Calculated properties

Pb$_{3}$HfTi$_{2}$O$_{9}$ (Cmmm, no. 65), at 2 GPa by r2SCAN+rVV10 (remark: doubtful) -> directional harmonic mean hole mass ⟨1/m$_{h}$*⟩⁻¹ 0.480 mₑ
W$_{2}$Mo$_{2}$S$_{7}$Se (P3m1, no. 156), -2% biaxial strain in the (0001) plane by PBEsol -> directional harmonic mean hole mass ⟨1/m$_{h}$*⟩⁻¹ 0.992 mₑ
Zn6SeTe5 (P3m1) by TASK -> directional harmonic mean hole mass ⟨1/m$_{h}$*⟩⁻¹ 0.291 mₑ
SnSi$_{2}$O$_{6}$ (C2, no. 5) by revTPSS (remark: doubtful) -> directional harmonic mean hole mass ⟨1/m$_{h}$*⟩⁻¹ 2.893 mₑ
K$_{4}$ZrCO$_{6}$ (Imm2, no. 44) by PBEsol (remark: doubtful) -> directional harmonic mean hole mass ⟨1/m$_{h}$*⟩⁻¹ 3.882 mₑ
KBiHf$_{2}$O$_{6}$ (Fm$\bar{3}$m, no. 225) by r2SCAN (remark: doubtful) -> directional harmonic mean hole mass ⟨1/m$_{h}$*⟩⁻¹ 1.621 mₑ
Sr$_{3}$Ga$_{2}$O$_{5}$Cl$_{2}$ (I4/mmm, no. 139), on the lattice of Ca3Ga2O5Cl2 by PBE+D3(BJ) -> directional harmonic mean hole mass ⟨1/m$_{h}$*⟩⁻¹ 1.461 mₑ
Ba$_{2}$CdGe$_{2}$O$_{7}$ (P$\bar{4}$2$_{1}$m, no. 113) by PBEsol -> directional harmonic mean hole mass ⟨1/m$_{h}$*⟩⁻¹ 2.768 mₑ
Na$_{4}$Br$_{3}$Cl (Pm$\bar{3}$m, no. 221) by r2SCAN -> directional harmonic mean hole mass ⟨1/m$_{h}$*⟩⁻¹ 1.095 mₑ
Cu4In3GaO8 (P2/m), +3% uniaxial strain along [100], other dimensions held by PBEsol (remark: doubtful: the gap is so narrow that the bands may be inverted) -> directional harmonic mean hole mass ⟨1/m$_{h}$*⟩⁻¹ 2.752 mₑ
HfSiC$_{2}$ (Pm, no. 6) by LDA (remark: doubtful: the gap is so narrow that the bands may be inverted) -> directional harmonic mean hole mass ⟨1/m$_{h}$*⟩⁻¹ 2.282 mₑ
PbZnSSe (P3m1) by PBE -> directional harmonic mean hole mass ⟨1/m$_{h}$*⟩⁻¹ 0.487 mₑ